Computed values

With harmonic transition-state theory on optB88-vdW//rev-vdW-DF2, we obtain for the dissociation of adsorbed MoOCl4 into adsorbed MoOCl3 and Cl on O-precovered Mo(110) (5.3 O atoms per nm²) (periodic surface cell of 1.12 square nanometres) (remark: the same calculation in rev-vdW-DF2 missed its lab check on clean surfaces' barriers; the layer rearranges into a higher form than its reference, and a lower one may exist) a log10 of the reaction probability per collision from the gas (300 °C, if the layer doesn't block it) of 0.0.
Calculations on CH3CH(CH3)OH* → CH3CH(CH2)OH* + H* on Rh(111) precovered with 9.9 CO/nm² (periodic surface cell of 1.01 square nanometres) with harmonic transition-state theory on optB88-vdW//rev-vdW-DF2 (remark: the same calculation in rev-vdW-DF2 missed its lab check on clean surfaces' barriers; any barrier to entering the layer is left out; may be too fast, as any rise to the separated fragments isn't counted) yield a log10 of the reaction probability per collision from the gas (300 °C, if the layer doesn't block it) of -6.4.
With harmonic transition-state theory on RPBE//rev-vdW-DF2, we obtain for the reaction Ru(EtCp)(dmpd)* → Ru(dmpd)* + (EtCp)* on Ru(0001) precovered with 3.8 NH per nm² (1.59 nm² cell, dmpd: 2,4-dimethylpentadienyl) (remark: any barrier to entering the layer is left out; the saddle is mainly another motion than the bond's breaking; may be too fast, as any rise to the separated fragments isn't counted) a log10 of the reaction probability per collision from the gas (300 °C, if the layer doesn't block it) of -26.0.
Calculations on the reaction Ni(CO)4* → Ni(CO)3* + CO* on Al/Ni-terminated NiAl(110) precovered with 6.4 CO per nm² (periodic surface cell of 0.94 square nanometres) with harmonic transition-state theory on optB88-vdW//rev-vdW-DF2 (remark: the same calculation in rev-vdW-DF2 missed its lab check on clean surfaces' barriers; any barrier to entering the layer is left out; may be too fast, as any rise to the separated fragments isn't counted) yield a log10 of the reaction probability per collision from the gas (300 °C, if the layer doesn't block it) of -5.4.
With harmonic transition-state theory on optB88-vdW//rev-vdW-DF2, we obtain for the reaction Ti(C6H6)2* → Ti(cyclo[CCHCHCHCHCH])(C6H6)* + H* on Si-terminated C54-TiSi2(111) precovered with 15.4 Si per nm² (periodic surface cell of 1.82 square nanometres) (remark: the same calculation in rev-vdW-DF2 missed its lab check on clean surfaces' barriers; the barrier may be too high, as the path starts above the reactants' lowest state; the layer is metastable; the barrier may be too low, as DFT didn't follow the whole path) a log10 of the reaction probability per collision from the gas (300 °C) of -0.1.
Calculations on bond cleavage in SiF3CH3* forming SiF2CH3* + F* on Si-terminated tetragonal MoSi2(112) after preadsorption of 14.5 F atoms nm⁻² (periodic surface cell of 1.24 square nanometres) with harmonic transition-state theory on RPBE//rev-vdW-DF2 (remark: the layer has a lower arrangement that the search missed; the surface itself rearranges; counts from the reactant's rearranged layer; the top may be too high, as its layer is in a higher form than the reactant's; may include a further rebuilding of the surface) yield a log10 of the reaction probability per collision from the gas (300 °C, if the layer doesn't block it) of -32.3.
With harmonic transition-state theory on r²SCAN+rVV10//rev-vdW-DF2, we obtain for the reaction Ir(acac)3* → Ir(CH3C(O)CC(CH3)O)(acac)2* + H* on Ir(111) precovered with 1.2 acac per nm² (1.61 nm² cell, acac: acetylacetonate) (remark: the same calculation in rev-vdW-DF2 missed its lab check on clean surfaces' barriers; any barrier to entering the layer is left out; may be too fast, as any rise to the separated fragments isn't counted) a log10 of the reaction probability per collision from the gas (300 °C, if the layer doesn't block it) of 0.0.
With harmonic transition-state theory on r²SCAN+rVV10//rev-vdW-DF2, we obtain for the reaction AlI3* → AlI2* + I* on Al/Co-terminated CoAl(110) (remark: the same calculation in rev-vdW-DF2 missed its lab check on barriers; it probably has a faster way to split; the slab's lower magnetic state isn't used) a log10 of the reaction probability per collision from the gas (300 °C) of 0.0.
Calculations on the reaction Cu(acac)2* → Cu(CH3C(O)CHC(CH2)O)(acac)* + H* on Al-terminated θ-CuAl2(001) precovered with 5.5 C2H5 per nm² (1.83 nm² cell, acac: acetylacetonate) with harmonic transition-state theory on optB88-vdW//rev-vdW-DF2 (remark: the same calculation in rev-vdW-DF2 missed its lab check on clean surfaces' barriers; the surface itself rearranges; the layer rearranges into a higher form than its reference, and a lower one may exist; may be too fast, as any rise to the separated fragments isn't counted) yield a log10 of the reaction probability per collision from the gas (300 °C, if the layer doesn't block it) of -8.6.